First-principles data

Q: What does r²SCAN give for PdCu3Ag5 in #44?
A: The theoretical density is 10.19 g cm⁻³, the average nearest-neighbor distance is 2.670 Å, the lattice constant a is 3.978 Å, the b is 8.276 Å, the cell length c is 8.284 Å and the mean separation ⟨d⟩ between copper and its 12 closest neighbors is 2.749 Å.